First-principles data

We ran PBEsol on TaMo5N6 (C2/m, No. 12) (+1.2% [010] uniaxial strain) and found that its lattice parameter a is 12.34 Å, its lattice parameter b is 2.879 Å, its lattice constant c is 7.498 Å, its D_calc is 10.31 g/cc, its avg. NN distance rNN is 2.159 Å and its shortest bond length from N to its first coordination sphere is 2.145 Å. When ordered Mg0.5Zn0.5Cl2 (P-4m2, No. 115) (-2% [110] uniaxial strain) is calculated with LDA, the E(ε) − E(0) is 0.257 meV/atom and the σ_uniaxial (tensile > 0) is -0.171 GPa. We ran PBEsol on Ti2HfMoC4 (C2/m) (+2.4% uniaxial strain along [010]) and found that its V/N is 10.6 Å³ per atom. We ran SevenNet-0 (machine-learned potential) on GaAlBAs3 (P3m1) (-0.8% biaxial strain in the (0001) plane) and found that its V/N is 19.8 Å³ per atom.